Simulation summary

When antipolar orthorhombic Pbca HfO₂ with an indium cation fraction of 6.25% and a compensating oxygen-vacancy concentration of 1.56% of O sites (+2% biaxial strain relative to the polar phase's (111) plane, lowest-energy orientation for this phase, one Hf₃₀In₂O₆₃ SQS cell) is calculated with HSE06 on r2SCAN+rVV10 geometries (remark: not checked against measurements), the offset of the highest occupied level from that of the polar Pca2_1 film, aligned at the anions is -0.08 eV and the ΔE_CBM vs polar Pca21 film (anion alignment) is 0.21 eV.